Simulation summary

- tetragonal copper zinc tin selenide Cu₂ZnSnSe₄ [I4̄2m], Cr-for-Cu substitution (CrCu), 1/8 substitution: HSE06 (remark: doubtful: the moment doesn't fit the electron count, so bands are partly filled on this k-mesh) computed widest gap near the Fermi level 0.200 eV, computed gap between filled and empty levels 0.000 eV, net spin moment of the cell 4.75 μB, largest spin moment on one atom 3.981 μB; vs lab value: undoped Cu2ZnSnSe4 (kesterite, I-4): band gap 1.0 eV (approximate value)
- monoclinic Cd₅PbS₃Te₃ [Cm], neutral Te monovacancy (VTe) (next to 2 Cd and 2 Pb), cell size N_atoms = 36: DD-PBE0+SOC computed widest gap near the Fermi level 1.175 eV, computed gap between filled and empty levels 1.175 eV
- trigonal Ge₅Si₁₁ [P3m1]: HSE06 computed widest gap near the Fermi level 0.850 eV, computed gap between filled and empty levels 0.850 eV
- triclinic rubidium gold mercury sulfide RbAuHgS₂ [P1̄], Se-for-S substitution (SeS), 1/12 substitution: optB88-vdW computed widest gap near the Fermi level 1.426 eV, computed gap between filled and empty levels 1.426 eV